Simulation summary

According to HSE, the S_N–Fᵢ pair in wurtzite GaN in P6₃mc has a metastable transition level above valence band (+1/0) of 0.01 eV and a metastable transition level below conduction band (+1/0) of 3.18 eV.
At the HSE level, Hf on Al's site next to Si on Al's site in θ-Al2O3 in C2/m shows a metastable transition level above valence band (+2/+1) of 5.26 eV, a metastable transition level below conduction band (+2/+1) of 1.31 eV, a metastable transition level above valence band (+1/0) of 4.47 eV and a metastable transition level below conduction band (+1/0) of 2.10 eV.
According to HSE, the Ga_As–Mg_Ga pair in zinc-blende GaAs in F4̄3m has a metastable transition level above valence band (+3/+2) of 0.27 eV and a metastable transition level below conduction band (+3/+2) of 1.08 eV.
According to HSE, the N_O–V_Ga pair in β-Ga₂O₃ (remark: N_O–v_Ga can rearrange into a lower defect) has a metastable transition level above valence band (-2/-3) of 2.97 eV and a metastable transition level below conduction band (-2/-3) of 1.21 eV.